Calculated properties

Q: What does rev-vdW-DF2 give for adsorbed SiH2I on the Ni-terminated δ-phase Ni2Si(100) slab (lattice parameters b < a < c) with a preadsorbed CO coverage of 5.7 nm⁻² (surface cell area 1.05 nm²) (remark: this method missed its lab check on clean surfaces; the layer rearranges into a higher form than its reference, and a lower one may exist)?
A: The ΔE_form with SiH4, HI and H2 gases as the energy reference is -2.25 eV.

Task: estimate the HSE06 on r²SCAN+rVV10 geometries result for ZB AlN containing 12.5% magnesium and 12.5% hafnium (cation basis) (zero pressure, one Al36Mg6Hf6N48 SQS) (remark: not checked against measurements).
Answer: energy relative to the wurtzite-type (B4) structure 40.5 meV per formula unit

Task: estimate the optB88-vdW on rev-vdW-DF2 geometries result for an ordered monolayer of the carboxylic acid C12H24O3 (R-COOH → RCOO* + ½ H2, R = 11-hydroxyundecyl) on bare TiN(100) (3.2 molecules per nm², 2 per cell) (remark: not checked against measurements).
Answer: average reaction energy per adsorbate (uncoated surface and gas as reference, negative = favourable) -3.72 eV

Q: What does HSE06-D3(BJ)//r²SCAN+rVV10 give for the reaction PH2* → PH* + H* (decomposition of an adsorbed fragment; the group's H moves to a surface C atom that is bonded to its site) at the two atoms of one dimer (C-PH2 and bare C) on diamond(001)-2×1, otherwise covered with H (1.01 nm² surface cell) (remark: not checked against measurements)?
A: The ΔrE is -1.08 eV.

Q: What does G0W0@ωB97X-D3(BJ)//ωB97X-D3(BJ) give for gaseous PCl2(NEt2) (name: dichloro(diethylamino)phosphine) (remark: not checked against measurements)?
A: The ionisation energy of occupied level 16, counted from the highest, degenerate levels grouped is 20.6 eV, the ionisation energy of occupied level 17, counted from the highest, degenerate levels grouped is 21.4 eV, the ionisation energy of occupied level 18, counted from the highest, degenerate levels grouped is 23.7 eV, the ionisation energy of occupied level 19, counted from the highest, degenerate levels grouped is 24.6 eV, the ionisation energy of occupied level 20, counted from the highest, degenerate levels grouped is 24.9 eV and the ionisation energy of occupied level 21, counted from the highest, degenerate levels grouped is 25.9 eV.

Task: estimate the HSE06 result for a near-interfacial dangling bond on a C atom that replaces a top-layer Si and bonds to three other C atoms in SiO2-covered polar-face 4H-SiC (model 4) (0.9 Å into the 4H-SiC from interface 1, the Si face, (0001), of 4H-SiC against SiO2, total charge 0, reaction: C-H + NH3 → C-NH2 + H2) (remark: one path at one site in one model; the bonds that change differ from those named; not checked against measurements).
Answer: IS energy vs. isolated neutral passivated site + NH3(g) 0.57 eV, energy of the activated complex (ref. charge-neutral passivated site alone and free NH3) 4.47 eV and final-state energy EFS measured from the neutral passivated site and gas-phase NH3 at infinite separation 1.53 eV

Task: estimate the rev-vdW-DF2//r²SCAN+rVV10 result for the reaction O-SiF3* + H2O → O-SiF2(OH)* + HF (co-reactant's ligand exchange; following O-H* + SiF4 → O-SiF3* + HF; the grafted Si is bonded to one O of the surface) on α-cristobalite SiO2(101) surface with 4.9 single silanol groups/nm² (1.63 nm² supercell) (remark: r2SCAN+rVV10 missed its lab check on barriers; a higher saddle may lie on the way).
Answer: activation energy Ea measured from the adsorbed state 0.74 eV, energy of the activated complex with the isolated reactants taken as zero 0.05 eV, reverse barrier height measured from the adsorbed product state 0.59 eV and maximum rise in energy from any state to a later one on the full reaction and desorption profile 0.81 eV

Task: estimate the r2SCAN result for the Co-N pair (Co on Cu's site and interstitial N) in Cu (Fm-3m) (108-site supercell, 1.79 Å apart, sharing 4 host neighbours, N beside 5 Cu).
Answer: closest N-Cu contact 1.93 Å

Q: What does ωB97X-D3(BJ) give for the transition state of the gas-phase protolysis Mo(OH)F5 + H2O → Mo(OH)2F4 + HF (singlet path)?
A: The imag. freq. (abs. value) is 461 cm-1 and the Hirshfeld charge of the first reactant fragment is -0.05 e.

Task: estimate the HSE06 on r²SCAN geometries result for an O atom (neighbours Ga at 1.86 Å (which has 4 O), Zn at 1.89 Å (4 O), Zn at 2.02 Å (4 O); 3.76 Å from the defect) at an O vacancy holding one H (charge -1; as H on metal; the missing O was bonded to 2 In and 1 Ga; nearest metals Ga at 2.0 Å, In at 2.4 Å, In at 2.4 Å, Zn at 3.1 Å and Ga at 3.1 Å) in amorphous In-Ga-Zn oxide (In:Ga:Zn = 2:1:3) (remark: such values missed their lab check; a learned potential made the glass; it may ionize in a larger cell; metals trap two of the electrons, and in HSE06 such forms are almost never as stable as charge +1; includes a lasting rearrangement of the glass; the sign means little, as η is near 1).
Answer: C_Q(¹⁷O) 3.07 MHz and quadrupolar asymmetry 0.97

Q: What does PBEsol give for the band of the symmetric N-H stretch of weakly hydrogen-bonded NH2 bonded to Si (one mode per cell) at the reacting site before the step N-H* + HfCl4 → N-HfCl3* + HCl on amorphous Si3N4 slab bearing 4.3 NH2 and 4.3 NH per square nanometer of surface (cell area 1.2 nm²) (remark: not checked against measurements; one small patch, and a learned potential made the glass; rough, from few k-points)?
A: The infrared intensity per cell, sum of the two in-plane polarizations is 91 km/mol.

Q: What does LAK with a full core hole on r²SCAN geometries give for an O atom (neighbours Ga at 1.86 Å (which has 5 O), Ga at 1.87 Å (4 O), Ga at 1.94 Å (4 O)) in amorphous oxide of Ga and Zn in the atomic ratio 2:1 (sample 3, generated by quenching, no defect introduced, smeared by 1 eV, energy axis anchored to the peak position measured for ZnO) (remark: not checked against measurements; a learned potential made the glass)?
A: The O K-edge absorption cross section at the 1st of 3 peaks is 1.15 Mb, the X-ray absorption cross-section σ at the 2nd of 3 O K-edge peaks is 0.95 Mb and the O K-edge XANES intensity at the top of peak 3 of 3 (as a cross section) is 0.46 Mb.

Q: What does ωB97X-D3(BJ) give for gaseous GaMe3(py)⁺ (doublet, cation of: trimethyl(pyridine)gallium)?
A: The ∠(C–Ga–N)_max is 108 deg.

Q: What does harmonic transition-state theory on RPBE//rev-vdW-DF2 give for the decomposition of surface-bound MoO2I2 to surface-bound MoO2I and I on Mo(321) with 16.2 coadsorbed B atoms per nm² (surface cell area 1.11 nm²) (remark: the search may have missed a lower arrangement of the layer; no saddle was found on the path; may be too fast, as any rise to the separated fragments isn't counted)?
A: The log10 of the reactive sticking probability at 300 °C is 0.0.

Task: estimate the RPBE on rescaled PBEsol geometries result for the silver impurity atom on the (111) facet of cobalt (Co) (Fm-3m) (unreconstructed vicinal (332) surface, close-packed B-type steps (triangular microfacet), terrace width 11.3 Å, one Ag atom per 7.3 Å of step length) (remark: the same calculation in r2SCAN+rVV10 missed its lab check).
Answer: E_terrace − E_step (total energies at the most stable site of each kind, positive if the step is preferred) 0.28 eV, change in step formation energy per unit length when Ag moves from a terrace site to a step site -37 meV/Å, log10 of the step-to-terrace site occupancy ratio (most stable site of each, dilute Boltzmann estimate at 25 °C) 4.7, log10 of the step-to-terrace site occupancy ratio (most stable site of each, dilute Boltzmann estimate at 200 °C) 2.9 and log10 of the step-to-terrace site occupancy ratio (most stable site of each, dilute Boltzmann estimate at 400 °C) 2.1

Task: estimate the r²SCAN on HSE06 geometries result for the Zr_Al-Hf_Al associate in wurtzite aluminum nitride (P63mc) (charge -1, spin 1/2, about Cs symmetry, nucleus: Al with 4 N at 1.83 to 1.90 Å, 3.22 Å from the atom with the most spin, mean of 2 alike).
Answer: ²⁷Al CQ -3.38 MHz and ∫(ρ↑ − ρ↓) dV over the atom's Voronoi cell 0.005 electrons

Task: estimate the r²SCAN+rVV10 result for a surface Ti atom (bonded to 8 Si, and to Cl and Mo of the adsorbate; level with the adsorbate-free surface's top heavy atom; one of 2 alike) beside reacted MoCl5 (split into Cl3Mo (on Si and Ti) and 2 × Cl (on Ti)) on pristine C54 TiSi2(001) (adsorbate coverage of 0.64 per nm²) (remark: the thin slab distorts; the surface is metastable, as it has a lower form; may be in another magnetic state; other products may be lower).
Answer: shortest Ti–Si bond length 2.57 Å, longest Ti–Si bond length 2.87 Å, substrate–adsorbate bond distance d(Ti–Cl) 2.36 Å and substrate–adsorbate bond distance d(Ti–Mo) 3.04 Å

Q: What does r²SCAN+rVV10//rev-vdW-DF2 give for dissociation of adsorbed Rh(hfac)(CO)2 into adsorbed Rh(hfac)(CO) and adsorbed CO on Rh(111) carrying 7.6 preadsorbed O atoms per nm² (1.57 nm² cell, hfac: hexafluoroacetylacetonate) (remark: the same calculation in rev-vdW-DF2 missed its lab check on clean surfaces' barriers; the layer rearranges into a higher form than its reference, and a lower one may exist; the layer has a lower arrangement that the search missed; the search may have missed a lower arrangement of the layer; the slab's lower magnetic state isn't used)?
A: The ETS − EIS, with the adsorbed reactant as initial state is 0.47 eV.

Task: estimate the RPBE result for off-center F_Al in Ni2Al3 (P-3m1) (Al (1a) site) (remark: not checked against measurements; a lower pair with a displaced host atom isn't counted; only metastable, as the same atoms are lower as a pair).
Answer: E_f − E_f,min for F sites, Ni-rich limit bounded by zero native defect formation energy 2.57 eV

Q: What does rev-vdW-DF2 give for CH3C(O)CHC(CH2)O/PtSi(011) (b < a < c setting, Si-terminated) with 15.8 Si/nm² preadsorbed (surface cell area 1.58 nm²) (remark: this method missed its lab check on clean surfaces; the surface itself rearranges; the layer rearranges into a higher form than its reference, and a lower one may exist; the search may have missed a lower arrangement of the layer)?
A: The ΔE_form with CH4, H2O and H2 gases as the energy reference is 3.85 eV and the adsorption energy penalty vs. the clean surface (positive = weaker binding) is 0.44 eV.

Task: estimate the r²SCAN on HSE06 geometries result for the Si_Ga-Mn_Ga associate in hexagonal gallium(III) nitride (charge +1, spin 2, about Cs symmetry, nucleus: Ga with 4 N at 1.94 to 1.95 Å, 3.2 Å from the atom with the most spin, mean of 2 alike) (remark: the isotropic part lacks core polarization; in a test radical the isotropic part was over 25% off the all-electron value).
Answer: gallium-69 contact hyperfine constant 20.2 MHz and dipolar hyperfine coupling T(⁶⁹Ga) (A∥ = A_iso + 2T) 1.37 MHz

Task: estimate the r²SCAN on HSE06 geometries result for the Hf_Zr-Ge_Zr associate in monoclinic zirconium dioxide (charge +1, spin 1/2, about C1 symmetry, nucleus: O with 1 Hf at 2.13 Å and 2 Zr at 2.21 to 2.22 Å, with the most spin).
Answer: CQ(¹⁷O) -10.8 MHz and ∫(ρ↑ − ρ↓) dV over the atom's Voronoi cell 0.680 electrons

Task: estimate the optB86b-vdW on r²SCAN geometries result for Zr_V in vanadium mononitride (VN) (P-6m2) (remark: not checked against measurements).
Answer: Zr impurity formation energy, referenced to bulk Zr and bulk V 1.21 eV

Task: estimate the LAK with a full core hole on r²SCAN geometries result for an O atom (of a hydroxyl; neighbours Zn at 1.95 Å (which has 4 O), Zn at 1.99 Å (4 O), Zn at 2.04 Å (4 O); H at 1.030 Å; 1.03 Å from the defect) at interstitial H (charge +1; as a hydroxyl; nearest metals Zn at 2.4 Å, Zn at 2.6 Å, Zn at 2.6 Å, Zn at 2.6 Å and Zn at 2.7 Å) in amorphous oxide of In and Zn in the atomic ratio 1:2 (broadened by 1 eV, energy scale aligned to the experimental peak of ZnO) (remark: not checked against measurements; a learned potential made the glass; the structure isn't a minimum in HSE06).
Answer: O K-edge absorption cross section at the 1st of 3 peaks 0.91 Mb, X-ray absorption cross-section σ at the 2nd of 3 O K-edge peaks 1.34 Mb and O K-edge XANES intensity at the top of peak 3 of 3 (as a cross section) 0.56 Mb